{"formula": "BeHgSi2P4", "sg": "I-4, no. 82", "xc": "the study of doping limits (r²SCAN, against HSE06's band edges)", "depth of the n-type pinning level below the bottom of the conduction band [eV]": 0.36, "p-type doping limit relative to the valence band maximum [eV]": 0.50}